Calculated properties

La incorporated on the Hf sublattice complexed with Mg incorporated on the Hf sublattice in ferroelectric orthorhombic HfO2 (charge 0, spin 1/2, about C1 symmetry, nucleus: Hf with 7 O at 2.03 to 2.26 Å, 2.11 Å from the atom with the most spin) was studied in r2SCAN on HSE06 geometries (remark: the electron may be partly the host's own; the isotropic part lacks core polarization), where its isotropic hyperfine coupling constant of ¹⁷⁷Hf equals -20.2 MHz and its ¹⁷⁷Hf dipolar HFC A_dip (A∥ = A_iso + 2A_dip) equals -0.71 MHz. Within DD-PBE0 on HSE06 geometries, Ca on Al's site next to interstitial Cu in α-Al2O3 in R-3c (charge +2, spin 1, about C1 symmetry, nucleus: Ca with 6 O at 2.05 to 2.33 Å, part of the defect, 3.88 Å from the atom with the most spin) (remark: the isotropic part lacks core polarization) is found to have a ⁴³Ca Fermi-contact hyperfine constant of -0.37 MHz and an anisotropic ⁴³Ca hyperfine constant b (A∥ = a + 2b) of -0.30 MHz. Within r2SCAN+rVV10, a loss peak (mostly the O-H stretch of weakly hydrogen-bonded OH bonded to Si; the highest in wavenumber of 3 such) in the infrared difference spectrum (after less before, reacting groups only, field normal to the surface, 20 cm-1 line width) of the step O-MoOCl3* + NH3 → O-MoOCl2(NH2)* + HCl (earlier: MoOCl4 binds at O-H and loses Cl as HCl) on hydroxylated (101) face of α-cristobalite SiO2 with 4.9 OH nm⁻² present as single silanols (1.6 nm² cell) (remark: not checked against measurements; the product may have lower forms) is found to have a per-cell reduction in infrared intensity I_IR, from peak height as a single-line equivalent of 80 km/mol.